Calculated properties

DFT-r2SCAN predicts that palladium at the Σ19 (331)[1-10] symmetric tilt grain boundary in face-centered cubic copper (area per solute atom of 1.11 nm²) (remark: not checked against measurements) has a ΔE_seg,FS from substitutional bulk Cu, minimum-energy site on either fracture surface, negative if bound of -0.13 eV.
DFT-r2SCAN predicts that Mo at the metal/ceramic-type coincidence boundary joining Cu(111) to the Si-terminated (111) face of 3C-SiC (1 solute per 0.72 nm², 13:9 surface unit cell match, twist angle 13.9°, SiC strain -1.4% and -1.4%) (remark: not checked against measurements; an idealized interface, with no sites tried inside the SiC; the conductor would break within itself first) has a solute segregation energy to the free Cu fracture surface relative to a substitutional site in bulk Cu (negative if bound) of -0.18 eV.